[r2SCAN-L] ordered Sr0.5Ba0.5Br (space group R-3m), on the lattice of SrCaBr2: density of electronic states g(E) within roughly 0.2 eV on either side of the Fermi level = 0.648 states/eV per atom, Fermi velocity averaged over the Fermi surface = 3.559 10⁵ m/s
[LDA] VCu (space group P4/nmm), at 16 GPa: density of electronic states g(E) within roughly 0.2 eV on either side of the Fermi level = 1.032 states/eV per atom, Fermi velocity averaged over the Fermi surface = 2.546 10⁵ m/s
[AM05] SrRuP (space group P4/nmm), -2.4% biaxial strain in the (001) plane: density of electronic states g(E) within roughly 0.2 eV on either side of the Fermi level = 0.529 states/eV per atom
[GGA-PBEsol] TiMoNiAl (space group F-43m): density of electronic states g(E) within roughly 0.2 eV on either side of the Fermi level = 1.185 states/eV per atom, Fermi velocity averaged over the Fermi surface = 2.248 10⁵ m/s, G_VRH = 61.00 GPa, aggregate Young's modulus Y (VRH) = 163.9 GPa, c11 = 249.7 GPa, c12 = 137.4 GPa